Computed values

According to r2SCAN meta-GGA, P8PdTi (space group P-31c, #163) has an average volume per atom of 16.0 Å3/atom.
At the r2SCAN+rVV10 level, FrIF (space group P21/c) shows a net magnetization of 0.00 Bohr magnetons per atom.
At the r2SCAN+U level, F12Fe3Li4 (space group P1, #1) shows a density of 3.37 g cm⁻³.
According to r2SCAN meta-GGA, Cl4TeTl2 (space group I4/mmm, #139) has an average volume per atom of 32.4 Å3/atom.
At the r2SCAN meta-GGA level, SrMg2Pd (space group Cmcm) shows a shear modulus G of 18 GPa and an elastic modulus of 47 GPa.
At the GGA-PBE level, Be2H7O8P3 (space group P1, #1) shows a density of 1.24 g cm⁻³, a ΔE vs. competing phases of 37 meV per atom and a cohesive energy (E_coh) of 4.41 eV atom⁻¹.
At the GGA-PBE level, BiNp3Ru2 (space group P4/mmm, #123) shows a formation energy from the elements of 0.03 eV atom⁻¹.
At the GGA-PBE level, CuS (space group R3m, #160) shows a net magnetization of 0.00 Bohr magnetons per atom.